Sn2Ag3Pd3 (Pmm2), ε_biax = -2.4% in the (100) plane, all other strains zero by r²SCAN => density of states within about 0.2 eV of the Fermi level 0.355 states/eV per atom, energy relative to the unstrained cell 17.76 meV/atom, mean in-plane stress, positive in tension -7.534 GPa
CuVCl2F (C2/m), under 1.5 GPa by r²SCAN => magnetic moment 0.00 μB per atom
Ag3SI (R32) by vdW-DF2 => theoretical smallest direct gap 0.796 eV; vs experimental value: Ag3SI (α, Im-3m): optical gap = 1.47 eV (298 K, quenched, photoacoustic spectroscopy)
Mn2AuZn (P4/mmm) by GGA-PBEsol => lattice constant a 3.162 Å, lattice constant c 5.692 Å, density 10.86 g/cm³, mean distance to the nearest neighbour 2.630 Å